r²SCAN+rVV10 with PBEsol's Born charges and ε∞ gives perovskite BaTiO3 ((001) film clamped to the lattice of SrVO3, space group P4mm, pseudocubic axes a ≤ b, single domain at 0 K and fixed strain) (remark: this method missed its lab check; the cell is polar, so this may be a frozen ferroelectric's response; r2SCAN+rVV10 missed a lab check of how strain shifts anatase's soft mode) a polarisation response to a 1 MV/cm field normal to the film, in the more polarisable sense of 1.37 μC cm⁻² and an energy stored per unit volume at a through-thickness field of 1 MV/cm of the softer polarity of 0.70 J/cm³.
r²SCAN gives an O atom (bonded to 2 In and 2 Zn; 3.48 Å from the defect) at an O vacancy holding one H (charge +1; as H on metal; the missing O was bonded to 3 In; nearest metals In at 2.0 Å, In at 2.5 Å, Zn at 2.8 Å, In at 2.9 Å and In at 3.3 Å) in amorphous mixed oxide of indium, gallium and zinc in the atomic proportions 4:2:3 (remark: not checked against measurements; a learned potential made the glass; without the cell's charged background, about 0.2 eV higher per unit of positive charge; with the core hole its sign may differ) an initial-state O 1s core-level shift (CLS) from the mean O binding energy in the defect-free film of 0.07 eV and a change in the atom's initial-state O 1s binding energy on introducing the defect of 0.12 eV.
transition-state theory on rev-vdW-DF2//r²SCAN+rVV10 predicts that MoCl5 adsorbed on a full inhibitor layer of trimethylamine (bound by NMe3 → C3H8N* + ½ H2; 3.3 per nm²), less one molecule per cell, on Mo(110) (clean surface) (1.54 nm² periodic slab, gas held at 10 Pa) (remark: not checked against measurements; with estimated vibrations) has a log10 θeq of the intact molecule at 400 °C, neglecting reactions of 0.0.
LC-ωPBE-D3(BJ)/SMD//B3LYP-D4 predicts that the aqueous cleavage of the Si-F bond of Si(OSiH3)3-F (a cluster model of fluorinated SiO2) by acid hydrolysis with H3O⁺ (plus 3 explicit H2O, etchant conc. 1 M, proceeding associatively) (remark: this method missed its lab check; the change with temperature is unreliable; probably too high, as the hydronium must stay beside the bond) has a log10 of the per-bond transition state theory rate in s⁻¹ at 80 °C in 1 M etchant of -4.8 and a log10 of the per-bond transition state theory rate in s⁻¹ at 160 °C in 1 M etchant of -3.5.